Simulation summary

PET-MAD-S 1.6 (machine-learned potential) run on trigonal InGaP2 (P3m1), under biaxial strain of -2.4% in the (0001) plane finished: strain energy E_s = 13.71 meV atom⁻¹, average in-plane stress (tensile positive) = -4.133 GPa
PET-OMAD-S+D3(BJ) (machine-learned potential) run on Bi2Te3 (R-3m), +1.6% biaxial strain in the (0001) plane, other dimensions held finished: strain energy E_s = 4.062 meV atom⁻¹, average in-plane stress (tensile positive) = 1.252 GPa
GGA-PBE run on trirutile magnesium antimonate, under biaxial strain of +1.5% in the (001) plane finished: strain energy E_s = 4.285 meV atom⁻¹, average in-plane stress (tensile positive) = 4.129 GPa
rVV10 run on trigonal GeIn3SbSe7 (P3m1), biaxially strained by -2.25% in the (0001) plane, cell otherwise fixed finished: strain energy E_s = 10.58 meV atom⁻¹, average in-plane stress (tensile positive) = -2.961 GPa
r2SCAN+D4 run on orthorhombic indium bismuthide (Pmmn), biaxially strained by -3% in the (001) plane, cell otherwise fixed (remark: doubtful: it includes the strain energy of another functional's geometry) finished: strain energy E_s = 34.56 meV atom⁻¹
SevenNet-l3i5 (machine-learned potential) run on rhombohedral V2CO (R-3m), under biaxial strain of -1.5% in the (0001) plane finished: strain energy E_s = 4.085 meV atom⁻¹, average in-plane stress (tensile positive) = -4.640 GPa
PET-OMAD-S (machine-learned potential) run on orthorhombic TaW3O8 (Pmmm), under biaxial strain of -1.5% in the (100) plane finished: strain energy E_s = 8.471 meV atom⁻¹, average in-plane stress (tensile positive) = -7.948 GPa
MACE-MPA-0+D3(BJ) (machine-learned potential) run on HfZrGe2O8 (I-4), -0.8% biaxial strain in the (001) plane finished: strain energy E_s = 1.821 meV atom⁻¹, average in-plane stress (tensile positive) = -3.481 GPa
Stillinger-Weber (force field) run on rhombohedral CdHgZn2Te4 (R3m), under biaxial strain of +0.75% in the (0001) plane finished: strain energy E_s = 0.981 meV atom⁻¹, average in-plane stress (tensile positive) = 0.674 GPa
GGA-PBEsol run on BaSrHfSnO6 (F-43m), +1.5% uniaxial strain along [110] finished: strain energy E_s = 2.155 meV atom⁻¹, uniaxial normal stress (compression negative) = 3.501 GPa
rigid-ion Morse (force field) run on CoNiO2 (R-3m), -3.6% biaxial strain in the (0001) plane finished: strain energy E_s = 30.19 meV atom⁻¹, average in-plane stress (tensile positive) = -15.25 GPa
GFN1-xTB (tight binding) run on orthorhombic GaAl5As6 (Pmm2), uniaxial strain ∥ [010]: -1% finished: strain energy E_s = 0.556 meV atom⁻¹, uniaxial normal stress (compression negative) = -0.814 GPa
LAK run on orthorhombic WGeSi (Cmcm), under biaxial strain of -1% in the (010) plane finished: strain energy E_s = 4.539 meV atom⁻¹, average in-plane stress (tensile positive) = -5.027 GPa
PET-OMat-S (machine-learned potential) run on orthorhombic WTa3O8 (Cmmm), under biaxial strain of +2% in the (001) plane finished: strain energy E_s = 11.18 meV atom⁻¹, average in-plane stress (tensile positive) = 7.452 GPa
r2SCAN+rVV10 run on tetragonal rhenium nitride tetrachloride (I4), +2.4% strain along the [001] axis, no transverse cell relaxation finished: strain energy E_s = 1.805 meV atom⁻¹, uniaxial normal stress (compression negative) = 1.159 GPa
GFN1-xTB (tight binding) run on InGa3O6 (Cm), +1.5% biaxial strain in the (001) plane, other dimensions held finished: strain energy E_s = 4.404 meV atom⁻¹, average in-plane stress (tensile positive) = 3.830 GPa
WC run on γ-TiCu (P4/nmm), under biaxial strain of -0.5% in the (100) plane (remark: doubtful: it includes the strain energy of another functional's geometry) finished: strain energy E_s = 0.281 meV atom⁻¹
PET-OMat-S (machine-learned potential) run on TiGePTe2, two-dimensional crystal, under an in-plane biaxial strain of +1% finished: strain energy E_s = 1.251 meV atom⁻¹, average in-plane stress (tensile positive) = 0.829 N/m
PBE+D3 run on trigonal Sn4CuAu3 (P-3m1), under biaxial strain of +2% in the (0001) plane (remark: doubtful: it includes the strain energy of another functional's geometry) finished: strain energy E_s = 19.09 meV atom⁻¹
PET-MAD-S 1.6 (machine-learned potential) run on tetragonal Mo2CuNiAl8 (P4/mmm), biaxially strained by -3.6% in the (100) plane, cell otherwise fixed finished: strain energy E_s = 39.21 meV atom⁻¹, average in-plane stress (tensile positive) = -11.12 GPa
PET-OMat-S (machine-learned potential) run on hexagonal HfZrN2 (P-6m2), uniaxial strain ∥ [1-100]: -0.8% finished: strain energy E_s = 0.986 meV atom⁻¹, uniaxial normal stress (compression negative) = -3.253 GPa
MACE-MPA-0 (machine-learned potential) run on tetragonal Sc2InGaN4 (I4/mmm), biaxially strained by +3% in the (001) plane, cell otherwise fixed finished: strain energy E_s = 24.90 meV atom⁻¹, average in-plane stress (tensile positive) = 10.63 GPa
MACE-MPA-0 (machine-learned potential) run on hexagonal Ta3SnS6 (P63/mcm), biaxially strained by -2.4% in the (11-20) plane, cell otherwise fixed finished: strain energy E_s = 12.28 meV atom⁻¹, average in-plane stress (tensile positive) = -3.953 GPa
SevenNet-0 (machine-learned potential) run on cobalt(II) chloride, two-dimensional crystal, +2% uniaxial strain along the shortest lattice vector finished: strain energy E_s = 1.602 meV atom⁻¹, σ_2D (uniaxial, tensile positive) = 0.708 N/m
MACE-MPA-0 (machine-learned potential) run on monoclinic Ti2MoNiSi4 (Pm), shear strain of +4.5% between the [010] and [001] directions finished: strain energy E_s = 12.08 meV atom⁻¹, τ_shear = 6.110 GPa
RPBE run on TiAl (P4/nmm), +2% uniaxial strain along [110] (remark: doubtful) finished: strain energy E_s = 1.824 meV atom⁻¹
PET-MAD-S 1.6 (machine-learned potential) run on monoclinic tungsten diphosphide, uniaxial strain ∥ [010]: +1.5% finished: strain energy E_s = 2.373 meV atom⁻¹, uniaxial normal stress (compression negative) = 3.267 GPa
Tersoff (force field) run on tetragonal Ge3Si (P-4m2), uniaxial strain ∥ [001]: +1% finished: strain energy E_s = 0.770 meV atom⁻¹, uniaxial normal stress (compression negative) = 1.126 GPa
Stillinger-Weber (force field) run on monoclinic Cd4Zn4STe7 (Cm), under biaxial strain of -1% in the (100) plane finished: strain energy E_s = 1.597 meV atom⁻¹, average in-plane stress (tensile positive) = -0.851 GPa
EAM (force field) run on rhombohedral CuAl3 (R-3m), under biaxial strain of +1.5% in the (11-20) plane finished: strain energy E_s = 4.251 meV atom⁻¹, average in-plane stress (tensile positive) = 3.146 GPa
rigid-ion Morse (force field) run on tetragonal BaSrZr2O6 (P4/mmm), uniaxial strain ∥ [001]: +2.4% finished: strain energy E_s = 8.544 meV atom⁻¹, uniaxial normal stress (compression negative) = 7.477 GPa
GGA-PBEsol run on triclinic Al5InAs3P3 (P1), uniaxial strain ∥ [100]: +3.6% finished: strain energy E_s = 9.515 meV atom⁻¹, uniaxial normal stress (compression negative) = 3.837 GPa